Relaxed structures from a DFT study of C on Si's site near the interface of SiO2 on the polar faces of 4H-SiC (model 3)

They can include metastable forms and reference structures, such as a clean host or a free molecule. Learned potentials proposed many of the starting structures, and made any amorphous part.

A periodic cell (C92H8O62Si118, charge +1, net moment 1 μB), relaxed in r2SCAN:
280
Lattice="11.0972 0 0 -0.4268 11.089 0 -0.2774 0.1456 26.3739" pbc="T T T"
C 1.991 2.385 0.582
C 4.121 4.537 0.594
C 3.256 7.545 0.578
C 8.057 0.801 0.676
C 5.024 1.531 0.69
C 10.117 3.018 0.72
C 7.121 3.781 0.668
C 1.141 5.262 0.728
C 6.301 6.74 0.75
C 5.45 9.687 0.681
C 9.283 5.982 0.782
C 0.313 8.196 0.791
C 8.501 9.021 0.814
C 0.213 0.106 0.922
C 2.241 10.564 1.004
Si 3.734 2.778 1.21
Si 9.786 1.287 1.331
Si 6.743 2.041 1.308
Si 0.697 3.538 1.315
Si 8.83 4.255 1.314
Si 5.844 5.008 1.299
Si 2.854 5.768 1.259
Si 8.018 7.222 1.339
Si 4.999 7.968 1.299
Si 4.149 10.929 1.344
Si -0.126 6.47 1.368
Si 1.992 8.649 1.411
Si 10.212 9.437 1.447
Si 7.148 10.21 1.369
C 1.526 0.187 1.712
C 3.707 2.757 3.128
C 1.597 0.488 3.158
C 9.708 1.276 3.211
C 6.718 2.024 3.191
C 0.742 3.489 3.195
C 8.844 4.238 3.204
C 5.847 4.983 3.184
C 2.875 5.733 3.165
C -0.108 6.456 3.245
C 8.004 7.218 3.221
C 4.999 7.943 3.191
C 7.154 10.164 3.235
C 4.173 10.886 3.214
C 2.031 8.652 3.269
C 10.16 9.413 3.294
Si 3.317 1.031 3.815
Si 0.311 1.765 3.835
Si 8.424 2.518 3.842
Si 5.424 3.255 3.809
Si 2.451 3.998 3.806
Si 7.564 5.475 3.834
Si 4.575 6.215 3.828
Si 6.712 8.431 3.849
Si 6.3 0.303 3.858
Si 10.554 4.727 3.853
Si 1.599 6.927 3.879
Si 9.707 7.68 3.889
Si 3.741 9.161 3.871
Si 0.751 9.854 3.936
Si 8.86 10.647 3.881
C 6.293 0.293 5.739
C 3.297 1.035 5.711
C 0.331 1.765 5.724
C 8.43 2.509 5.729
C 5.431 3.249 5.704
C 2.455 3.997 5.707
C 10.566 4.729 5.74
C 7.57 5.471 5.725
C 4.579 6.213 5.72
C 6.713 8.424 5.737
C 1.602 6.944 5.76
C 9.711 7.686 5.768
C 3.732 9.166 5.751
C 0.755 9.904 5.795
C 8.857 10.64 5.759
Si 3.727 2.764 6.346
Si 5.857 4.978 6.346
Si 1.604 0.549 6.394
Si 9.714 1.279 6.366
Si 6.716 2.02 6.351
Si 0.755 3.5 6.362
Si 8.857 4.239 6.357
Si 2.881 5.714 6.372
Si -0.103 6.454 6.392
Si 7.997 7.194 6.372
Si 5.008 7.929 6.374
Si 2.036 8.663 6.408
Si 10.133 9.409 6.41
Si 7.145 10.144 6.376
Si 4.156 10.893 6.367
C 9.717 1.276 8.24
C 6.716 2.016 8.226
C 3.726 2.762 8.228
C 8.867 4.244 8.232
C 5.857 4.979 8.227
C 8.007 7.197 8.249
C 4.152 10.891 8.247
C 1.6 0.548 8.281
C 0.756 3.502 8.252
C 2.877 5.716 8.257
C -0.097 6.467 8.274
C 5.003 7.928 8.255
C 2.027 8.67 8.289
C 10.141 9.414 8.294
C 7.151 10.136 8.254
Si 7.151 3.749 8.836
Si 10.985 0.053 8.927
Si 8.006 0.779 8.858
Si 4.997 1.532 8.867
Si 2.035 2.276 8.911
Si 10.143 2.998 8.87
Si 4.147 4.48 8.881
Si 1.175 5.229 8.908
Si 9.293 5.974 8.884
Si 6.301 6.707 8.871
Si 3.3 7.432 8.921
Si 0.323 8.189 8.946
Si 8.437 8.91 8.922
Si 5.436 9.655 8.882
Si 2.452 10.398 8.914
C 8 0.767 10.728
C 4.989 1.531 10.748
C 10.144 2.989 10.747
C 7.157 3.751 10.695
C 6.311 6.711 10.745
C 10.979 0.061 10.834
C 2.039 2.284 10.818
C 4.141 4.483 10.773
C 1.171 5.235 10.805
C 9.312 5.979 10.765
C 3.292 7.429 10.827
C 8.45 8.902 10.832
C 5.436 9.648 10.764
C 2.45 10.403 10.805
C 0.331 8.205 10.862
Si 6.717 2.018 11.283
Si 8.875 4.242 11.313
Si 5.869 4.981 11.309
Si 1.601 0.556 11.44
Si 9.663 1.289 11.427
Si 0.734 3.511 11.412
Si 8.018 7.155 11.44
Si 5.017 7.916 11.393
Si 7.149 10.136 11.389
Si 4.166 10.889 11.393
Si 3.755 2.775 11.466
Si 2.867 5.697 11.474
Si -0.091 6.474 11.466
Si 2.045 8.694 11.494
Si 10.145 9.434 11.518
C 6.712 1.998 13.092
C 8.903 4.254 13.133
C 5.852 4.987 13.123
C 1.603 0.589 13.321
C 0.705 3.518 13.291
C 5.024 7.882 13.266
C 7.136 10.112 13.262
C 4.188 10.885 13.275
C 9.61 1.3 13.351
C 3.788 2.783 13.443
C 2.863 5.677 13.432
C -0.065 6.487 13.383
C 8.024 7.111 13.365
C 2.078 8.723 13.428
C 10.152 9.461 13.48
Si 6.321 0.336 13.778
Si 0.236 1.796 13.845
Si 6.736 8.354 13.849
Si 3.358 1.027 13.918
Si 8.28 2.654 13.862
Si 5.644 3.301 13.891
Si 10.51 4.76 13.89
Si 7.533 5.265 13.884
Si 4.63 6.139 13.868
Si 2.385 3.915 14.043
Si 1.649 6.996 14.037
Si 9.713 7.684 14.02
Si 3.852 9.163 13.967
Si 8.775 10.662 14.002
Si 0.806 9.995 14.073
C 7.16 3.728 15.111
O 6.45 0.562 15.394
O 3.424 0.854 15.541
O 0.088 1.868 15.458
O 10.208 4.831 15.521
O 4.853 5.936 15.479
H 9.7 7.651 15.502
O 6.699 8.255 15.474
O 4.221 9.147 15.6
O 8.456 10.678 15.636
O 2.046 3.639 15.676
O 1.781 7.192 15.673
O 1.022 10.245 15.718
H 7.166 3.722 16.196
Si 1.012 2.649 16.526
Si 5.543 8.747 16.5
Si 7.11 11.103 16.461
Si 2.406 0.173 16.598
Si 10.514 4.886 17.108
Si 4.714 6.041 17.078
Si 1.872 6.752 17.229
O 1.704 1.448 17.342
O 6.293 9.953 17.286
O 7.924 1.192 17.481
O 0.003 3.433 17.519
O 0.588 5.88 17.506
O 3.179 5.858 17.495
O 5.204 7.532 17.511
O 5.528 4.863 17.806
O 2.746 10.547 17.815
O 9.325 5.494 18.034
O 1.847 7.86 18.41
Si 7.629 1.662 18.976
O 7.066 3.176 19.024
Si 5.753 4.104 19.213
Si 9.639 6.283 19.444
O 10.523 7.66 19.417
Si 2.603 10.544 19.428
O 4.496 3.177 19.644
O 6.559 0.678 19.714
Si 0.926 8.232 19.703
O 9.023 1.596 19.807
O 1.177 9.841 19.832
O 3.853 9.626 19.926
O 8.196 6.7 20.02
O 3.094 0.944 20.083
O 6.011 5.22 20.353
O 10.43 5.194 20.369
O 5.891 7.879 20.512
Si 3.879 2.185 20.777
Si 6.789 6.566 20.788
Si 4.792 8.942 21.046
O 1.37 7.634 21.158
Si 6.307 0.599 21.324
Si 9.079 1.7 21.411
O 5.062 1.555 21.696
O 2.951 3.055 21.775
O 9.403 3.211 21.841
Si 10.361 4.509 21.827
O 5.594 10.159 21.78
O 7.645 1.205 22.018
O 10.188 0.717 22.064
O 2.797 5.71 22.106
O 3.828 8.135 22.057
Si 2.474 7.29 22.285
O 0.7 4.135 22.447
O 7.122 6.415 22.375
Si 2.302 4.26 22.622
O 9.664 5.577 22.804
O 8.757 9.689 23.282
Si 8.27 6.028 23.431
Si 9.531 11.099 23.486
O 2.012 7.628 23.851
O 2.701 4.208 24.217
O -0.118 11.032 24.224
O 8.675 7.315 24.311
Si 8.076 8.778 24.434
O 9.071 0.874 24.52
O 7.77 4.954 24.51
O 5.279 4.16 24.601
O 6.47 8.662 24.577
O 7.158 2.461 24.665
O 3.955 9.155 24.672
O 5.972 11.141 24.681
O 4.077 6.442 24.765
Si 3.164 7.77 25.029
Si 3.917 4.855 25.096
Si 7.609 1.027 25.196
Si 6.759 3.909 25.186
Si 5.375 9.717 25.195
Si 0.823 0.438 25.655
O 1.381 2.004 25.721
O 8.591 9.474 25.803
H 4.759 1.627 25.966
H 9.851 3.163 25.995
H 0.81 5.399 26.003
H 6.044 6.88 26.029
O 1.738 10.626 25.967
H 9.043 6.143 26.067
H 0.033 8.348 26.068

A periodic cell (C92H8O62Si118, charge +2), relaxed in r2SCAN:
280
Lattice="11.0972 0 0 -0.4268 11.089 0 -0.2774 0.1456 26.3739" pbc="T T T"
C 4.078 4.442 0.6
C 3.295 7.466 0.556
C 2.653 10.196 0.607
C 8.04 0.786 0.666
C 5.018 1.52 0.686
C 10.127 3.008 0.734
C 7.126 3.757 0.664
C 1.155 5.187 0.733
C 6.31 6.692 0.74
C 5.557 9.622 0.66
C 9.289 5.958 0.773
C 0.316 8.166 0.759
C 8.55 8.996 0.809
C 0.204 0.102 0.936
C 1.884 1.954 0.93
Si 9.726 1.298 1.327
Si 6.738 2.039 1.311
Si 3.704 2.712 1.306
Si 8.824 4.25 1.325
Si 5.835 4.963 1.301
Si 2.861 5.713 1.268
Si 8.029 7.202 1.336
Si 5.029 7.927 1.294
Si 4.298 10.88 1.283
Si 0.669 3.523 1.409
Si -0.127 6.437 1.36
Si 2.001 8.58 1.355
Si 7.203 10.181 1.369
Si 10.243 9.435 1.468
C 1.294 0.817 1.714
C 1.563 0.591 3.139
C 9.702 1.287 3.209
C 6.711 2.027 3.19
C 3.717 2.78 3.176
C 8.839 4.243 3.21
C 5.844 4.983 3.183
C 2.87 5.742 3.166
C -0.112 6.468 3.234
C 8.005 7.221 3.216
C 5.001 7.943 3.179
C 2.025 8.691 3.213
C 7.154 10.167 3.23
C 4.151 10.892 3.164
C 0.725 3.519 3.25
C 10.152 9.422 3.298
Si 3.307 1.065 3.816
Si 5.433 3.266 3.833
Si 2.449 4.022 3.847
Si 7.558 5.483 3.84
Si 4.574 6.221 3.832
Si 6.713 8.434 3.85
Si 3.736 9.171 3.844
Si 6.291 0.307 3.85
Si 0.264 1.827 3.906
Si 8.41 2.525 3.854
Si 10.536 4.759 3.881
Si 1.592 6.955 3.867
Si 9.706 7.691 3.891
Si 0.742 9.92 3.882
Si 8.853 10.655 3.89
C 6.283 0.3 5.727
C 3.291 1.043 5.704
C 8.423 2.519 5.733
C 5.43 3.26 5.714
C 2.449 4.013 5.726
C 7.564 5.481 5.725
C 4.575 6.222 5.717
C 1.598 6.965 5.745
C 6.71 8.432 5.731
C 3.728 9.177 5.726
C 0.315 1.786 5.761
C 10.557 4.749 5.754
C 9.708 7.699 5.764
C 0.755 9.931 5.756
C 8.852 10.654 5.759
Si 1.6 0.558 6.401
Si 9.697 1.288 6.388
Si 6.709 2.026 6.359
Si 3.724 2.774 6.357
Si 0.748 3.524 6.389
Si 8.847 4.252 6.37
Si 5.853 4.99 6.356
Si 2.877 5.734 6.379
Si -0.107 6.475 6.399
Si 7.994 7.205 6.376
Si 5.003 7.941 6.37
Si 2.029 8.686 6.393
Si 10.136 9.425 6.403
Si 7.138 10.151 6.377
Si 4.149 10.899 6.364
C 6.71 2.022 8.227
C 3.721 2.77 8.231
C 8.86 4.253 8.236
C 5.852 4.99 8.229
C 8.003 7.208 8.247
C 4.998 7.939 8.248
C 4.147 10.899 8.24
C 1.595 0.558 8.28
C 9.709 1.286 8.25
C 0.75 3.515 8.264
C 2.871 5.73 8.257
C -0.099 6.48 8.274
C 2.022 8.684 8.276
C 10.141 9.426 8.284
C 7.146 10.146 8.25
Si 7.145 3.757 8.842
Si 10.981 0.062 8.932
Si 7.999 0.786 8.867
Si 4.992 1.539 8.871
Si 2.031 2.285 8.92
Si 10.136 3.008 8.882
Si 4.142 4.491 8.886
Si 1.171 5.243 8.918
Si 9.289 5.985 8.889
Si 6.296 6.718 8.873
Si 3.294 7.446 8.921
Si 0.321 8.202 8.947
Si 8.435 8.921 8.921
Si 5.432 9.663 8.883
Si 2.447 10.407 8.915
C 7.995 0.773 10.731
C 4.985 1.537 10.748
C 7.152 3.758 10.697
C 6.307 6.719 10.743
C 10.975 0.068 10.834
C 2.035 2.291 10.819
C 10.139 2.996 10.752
C 4.136 4.491 10.773
C 1.167 5.244 10.809
C 9.309 5.987 10.765
C 3.288 7.438 10.824
C 8.448 8.91 10.827
C 5.432 9.654 10.761
C 2.446 10.41 10.803
C 0.328 8.214 10.859
Si 6.712 2.025 11.288
Si 8.871 4.25 11.318
Si 5.865 4.989 11.312
Si 1.598 0.562 11.443
Si 9.659 1.296 11.433
Si 0.731 3.519 11.418
Si 8.014 7.164 11.442
Si 5.013 7.923 11.396
Si 7.145 10.142 11.391
Si 4.162 10.895 11.395
Si 3.752 2.782 11.471
Si 2.864 5.705 11.479
Si -0.094 6.483 11.47
Si 2.041 8.701 11.497
Si 10.142 9.442 11.52
C 6.709 2.003 13.094
C 8.9 4.261 13.136
C 5.85 4.992 13.124
C 1.6 0.594 13.321
C 0.703 3.523 13.293
C 5.02 7.887 13.266
C 7.133 10.116 13.261
C 4.184 10.889 13.274
C 9.607 1.305 13.353
C 3.785 2.787 13.444
C 2.861 5.682 13.433
C -0.067 6.494 13.384
C 8.021 7.117 13.364
C 2.075 8.727 13.427
C 10.149 9.466 13.477
Si 6.317 0.339 13.778
Si 0.234 1.8 13.848
Si 6.733 8.359 13.85
Si 3.355 1.031 13.92
Si 8.277 2.659 13.865
Si 5.641 3.306 13.894
Si 10.508 4.766 13.893
Si 7.53 5.272 13.887
Si 4.628 6.143 13.872
Si 2.383 3.919 14.046
Si 1.648 7 14.039
Si 9.709 7.69 14.021
Si 3.848 9.167 13.97
Si 8.772 10.665 14.002
Si 0.803 9.999 14.074
C 7.157 3.734 15.112
O 6.445 0.562 15.393
O 3.422 0.853 15.541
O 0.09 1.868 15.46
O 10.21 4.833 15.522
O 4.858 5.931 15.481
H 9.696 7.658 15.504
O 6.694 8.257 15.473
O 4.217 9.149 15.6
O 8.452 10.675 15.634
O 2.047 3.639 15.677
O 1.785 7.191 15.674
O 1.019 10.246 15.717
H 7.163 3.728 16.197
Si 1.015 2.647 16.529
Si 5.539 8.747 16.501
Si 7.105 11.1 16.458
Si 2.405 0.171 16.599
Si 10.518 4.884 17.107
Si 4.719 6.036 17.082
Si 1.879 6.745 17.229
O 1.707 1.446 17.346
O 6.288 9.954 17.286
O 7.919 1.194 17.472
O 0.006 3.431 17.521
O 3.184 5.846 17.494
O 0.591 5.88 17.508
O 5.201 7.531 17.512
O 5.539 4.866 17.82
O 2.743 10.536 17.812
O 9.328 5.488 18.034
O 1.859 7.851 18.412
Si 7.634 1.648 18.971
O 7.081 3.165 19.039
Si 5.77 4.097 19.221
Si 9.645 6.28 19.438
O 10.534 7.652 19.422
Si 2.609 10.528 19.423
O 6.567 0.663 19.713
O 4.511 3.17 19.654
Si 0.936 8.22 19.701
O 9.033 1.554 19.796
O 1.185 9.828 19.843
O 3.853 9.602 19.921
O 8.205 6.704 20.013
O 3.118 0.924 20.083
O 6.032 5.206 20.371
O 10.422 5.19 20.378
O 5.897 7.869 20.492
Si 3.902 2.165 20.774
Si 6.801 6.565 20.777
Si 4.798 8.922 21.033
O 1.383 7.612 21.158
Si 6.32 0.573 21.32
Si 9.094 1.663 21.396
O 5.087 1.544 21.701
O 2.958 3.015 21.777
O 9.404 3.174 21.824
Si 10.354 4.475 21.816
O 5.591 10.138 21.782
O 7.674 1.147 22.022
O 10.223 0.703 22.065
O 2.809 5.67 22.102
O 3.848 8.1 22.055
Si 2.495 7.253 22.265
O 0.697 4.102 22.428
O 7.142 6.448 22.37
Si 2.296 4.222 22.602
O 9.65 5.503 22.833
O 8.811 9.651 23.27
Si 8.266 6.015 23.427
Si 9.555 11.071 23.47
O 2.056 7.573 23.851
O 2.669 4.156 24.21
O -0.092 10.996 24.237
O 8.734 7.282 24.316
Si 8.133 8.744 24.424
O 9.104 0.824 24.533
O 7.684 4.991 24.517
O 6.526 8.628 24.545
O 5.242 4.013 24.629
O 7.236 2.455 24.653
O 4.005 9.084 24.694
O 5.991 11.117 24.671
O 4.12 6.342 24.767
Si 3.224 7.678 25.005
Si 3.895 4.756 25.092
Si 7.631 1.004 25.177
Si 6.751 3.876 25.178
Si 5.436 9.67 25.17
Si 0.79 0.411 25.671
O 8.627 9.455 25.798
O 1.334 1.956 25.904
O 1.898 10.758 25.856
H 4.742 1.679 25.962
H 9.881 3.187 26.011
H 0.814 5.303 26.01
H 6.057 6.837 26.019
H -0.005 8.32 26.036
H 9.037 6.118 26.058

A periodic cell (C92H8O62Si118, charge +2), relaxed in r2SCAN:
280
Lattice="11.0972 0 0 -0.4268 11.089 0 -0.2774 0.1456 26.3739" pbc="T T T"
C 2.025 2.467 0.513
C 4.126 4.549 0.584
C 3.259 7.547 0.57
C 8.055 0.799 0.671
C 5.027 1.533 0.683
C 10.11 3.011 0.71
C 7.121 3.78 0.663
C 1.152 5.254 0.712
C 6.302 6.742 0.742
C 5.449 9.689 0.677
C 9.285 5.979 0.775
C 0.317 8.195 0.784
C 8.5 9.019 0.805
C 0.209 0.111 0.928
C 2.233 10.596 1.002
Si 3.789 2.805 1.229
Si 9.767 1.286 1.339
Si 6.751 2.043 1.308
Si 0.661 3.553 1.327
Si 8.822 4.257 1.314
Si 5.857 5.013 1.3
Si 2.861 5.773 1.262
Si 8.018 7.221 1.336
Si 5.003 7.969 1.299
Si 4.162 10.929 1.347
Si -0.132 6.465 1.369
Si 1.994 8.625 1.416
Si 7.147 10.208 1.368
Si 10.2 9.421 1.454
C 1.512 0.147 1.728
C 3.706 2.756 3.126
C 1.595 0.484 3.152
C 9.705 1.272 3.209
C 6.719 2.022 3.187
C 0.744 3.482 3.189
C 8.844 4.235 3.199
C 5.848 4.982 3.18
C 2.875 5.733 3.16
C -0.106 6.453 3.239
C 8.004 7.215 3.216
C 5 7.942 3.187
C 7.154 10.161 3.231
C 4.173 10.885 3.21
C 2.032 8.656 3.262
C 10.16 9.409 3.293
Si 3.32 1.025 3.82
Si 0.303 1.758 3.842
Si 8.421 2.517 3.848
Si 5.433 3.255 3.815
Si 2.452 4 3.811
Si 7.564 5.474 3.838
Si 4.578 6.215 3.831
Si 6.303 0.302 3.861
Si 10.549 4.726 3.858
Si 1.599 6.923 3.882
Si 9.704 7.675 3.893
Si 6.713 8.429 3.852
Si 3.746 9.159 3.874
Si 0.745 9.842 3.947
Si 8.855 10.643 3.886
C 6.292 0.291 5.736
C 3.296 1.033 5.707
C 0.33 1.763 5.722
C 8.43 2.507 5.727
C 5.431 3.247 5.702
C 2.454 3.995 5.702
C 10.567 4.726 5.737
C 7.57 5.469 5.723
C 4.579 6.211 5.717
C 6.713 8.422 5.735
C 3.732 9.165 5.749
C 1.602 6.944 5.755
C 9.711 7.683 5.766
C 0.755 9.902 5.795
C 8.857 10.638 5.758
Si 3.727 2.762 6.35
Si 1.604 0.547 6.399
Si 9.712 1.276 6.372
Si 6.715 2.018 6.356
Si 0.755 3.498 6.367
Si 8.856 4.237 6.361
Si 5.857 4.977 6.35
Si 2.883 5.713 6.375
Si -0.103 6.453 6.396
Si 7.997 7.192 6.377
Si 5.009 7.927 6.378
Si 2.038 8.662 6.413
Si 10.13 9.407 6.417
Si 7.144 10.141 6.38
Si 4.156 10.891 6.371
C 9.717 1.275 8.239
C 6.715 2.014 8.224
C 3.725 2.761 8.226
C 0.756 3.5 8.249
C 8.866 4.242 8.23
C 5.856 4.978 8.225
C 8.006 7.196 8.248
C 4.151 10.889 8.245
C 1.599 0.547 8.28
C 2.876 5.714 8.254
C -0.097 6.465 8.272
C 5.003 7.927 8.253
C 2.027 8.669 8.288
C 10.141 9.412 8.293
C 7.15 10.134 8.253
Si 7.15 3.748 8.838
Si 10.984 0.051 8.931
Si 8.005 0.778 8.862
Si 4.997 1.531 8.87
Si 2.035 2.275 8.915
Si 10.142 2.997 8.873
Si 4.147 4.478 8.884
Si 1.174 5.227 8.911
Si 9.292 5.972 8.888
Si 6.301 6.705 8.874
Si 3.3 7.43 8.925
Si 8.436 8.909 8.927
Si 5.436 9.653 8.885
Si 2.451 10.396 8.917
Si 0.323 8.187 8.951
C 7.999 0.766 10.727
C 4.988 1.53 10.746
C 10.143 2.987 10.746
C 7.156 3.75 10.694
C 6.31 6.709 10.744
C 10.978 0.06 10.834
C 2.039 2.283 10.816
C 4.14 4.482 10.771
C 1.17 5.234 10.804
C 9.311 5.978 10.764
C 3.291 7.427 10.826
C 8.449 8.9 10.831
C 5.435 9.646 10.763
C 2.449 10.402 10.804
C 0.33 8.204 10.861
Si 6.716 2.017 11.286
Si 8.874 4.241 11.316
Si 5.868 4.98 11.312
Si 1.6 0.555 11.443
Si 9.662 1.288 11.431
Si 0.733 3.51 11.415
Si 8.017 7.154 11.444
Si 5.016 7.915 11.396
Si 7.148 10.135 11.392
Si 4.165 10.888 11.395
Si 3.755 2.774 11.47
Si 2.866 5.695 11.477
Si -0.092 6.472 11.468
Si 2.043 8.693 11.497
Si 10.144 9.433 11.522
C 6.711 1.997 13.092
C 8.901 4.253 13.134
C 5.851 4.986 13.124
C 1.602 0.588 13.321
C 0.704 3.517 13.29
C 5.023 7.881 13.265
C 7.135 10.11 13.262
C 4.186 10.884 13.274
C 9.609 1.298 13.351
C 3.787 2.782 13.442
C 2.862 5.675 13.431
C -0.066 6.486 13.382
C 8.023 7.11 13.366
C 2.077 8.722 13.426
C 10.152 9.46 13.479
Si 6.319 0.334 13.779
Si 0.235 1.795 13.848
Si 3.357 1.026 13.92
Si 8.278 2.653 13.864
Si 5.643 3.3 13.893
Si 10.509 4.759 13.892
Si 7.531 5.264 13.887
Si 4.628 6.139 13.87
Si 6.735 8.353 13.851
Si 2.384 3.914 14.044
Si 1.648 6.995 14.037
Si 9.712 7.683 14.022
Si 3.85 9.162 13.969
Si 8.774 10.661 14.004
Si 0.805 9.994 14.075
C 7.158 3.727 15.111
O 6.448 0.561 15.393
O 3.424 0.853 15.541
O 0.087 1.869 15.459
O 10.206 4.831 15.521
O 4.851 5.936 15.479
H 9.7 7.651 15.504
O 6.696 8.255 15.475
O 4.219 9.148 15.599
O 8.454 10.677 15.636
O 2.046 3.639 15.675
O 1.779 7.191 15.671
O 1.023 10.244 15.719
H 7.163 3.722 16.196
Si 1.012 2.649 16.527
Si 5.54 8.748 16.502
Si 7.108 11.102 16.46
Si 2.406 0.173 16.599
Si 10.512 4.887 17.108
Si 4.709 6.043 17.079
Si 1.869 6.753 17.227
O 1.704 1.448 17.343
O 6.291 9.955 17.287
O 7.919 1.196 17.476
O 0.005 3.435 17.52
O 0.582 5.887 17.507
O 3.174 5.858 17.495
O 5.199 7.534 17.513
O 5.524 4.867 17.81
O 2.746 10.548 17.817
O 9.322 5.491 18.036
O 1.845 7.865 18.406
Si 7.624 1.666 18.968
O 7.058 3.177 19.027
Si 5.748 4.108 19.214
Si 9.639 6.286 19.44
O 10.521 7.664 19.417
Si 2.602 10.546 19.428
O 6.563 0.677 19.715
O 4.49 3.185 19.652
Si 0.923 8.235 19.695
O 9.02 1.608 19.799
O 1.176 9.843 19.837
O 3.851 9.628 19.931
O 8.198 6.7 20.025
O 3.094 0.944 20.09
O 6.009 5.222 20.359
O 10.434 5.2 20.373
O 5.892 7.882 20.514
Si 3.882 2.184 20.778
Si 6.789 6.569 20.784
Si 4.793 8.945 21.045
O 1.37 7.63 21.153
Si 6.31 0.598 21.321
Si 9.074 1.712 21.398
O 5.068 1.559 21.699
O 2.953 3.048 21.789
O 9.399 3.218 21.847
Si 10.361 4.513 21.824
O 5.594 10.161 21.787
O 7.652 1.199 22.021
O 10.192 0.732 22.053
O 2.802 5.709 22.116
O 3.831 8.136 22.063
Si 2.475 7.292 22.273
O 7.123 6.424 22.377
O 0.697 4.133 22.454
Si 2.299 4.259 22.615
O 9.67 5.576 22.814
O 8.764 9.692 23.278
Si 8.272 6.035 23.424
Si 9.521 11.11 23.462
O 2.012 7.627 23.848
O 2.692 4.206 24.224
O -0.115 11.06 24.207
O 8.681 7.319 24.314
Si 8.081 8.781 24.428
O 9.083 0.871 24.53
O 7.765 4.971 24.516
O 5.277 4.146 24.599
O 6.475 8.67 24.581
O 7.176 2.468 24.662
O 3.952 9.163 24.675
O 5.97 11.15 24.681
O 4.088 6.445 24.762
Si 3.169 7.77 25.012
Si 3.921 4.858 25.077
Si 7.613 1.03 25.188
Si 6.763 3.914 25.176
Si 5.376 9.723 25.187
Si 0.783 0.403 25.657
O 1.492 1.976 25.781
O 8.602 9.476 25.8
H 4.766 1.634 25.959
H 9.833 3.163 25.985
H 0.816 5.4 25.987
H 6.047 6.882 26.022
O 1.719 10.638 25.984
H 9.041 6.141 26.06
H 0.031 8.337 26.061
